{"compound": "Mo2S3", "space_group": "P2_1/m", "method": "optB88-vdW", "local spin moment on Mo [Bohr magnetons]": 0.00}
{"compound": "Mo2N", "space_group": "I4_1/amd", "method": "r2SCAN0", "local spin moment on Mo [Bohr magnetons]": 0.00}
{"compound": "MoF5", "space_group": "C2/m", "method": "HSEsol", "remark": "it relaxed far from the starting structure", "local spin moment on Mo [Bohr magnetons]": 0.47}
{"compound": "Mo5Ge3", "space_group": "P6_3/mcm", "method": "SCAN", "local spin moment on Mo [Bohr magnetons]": 0.13}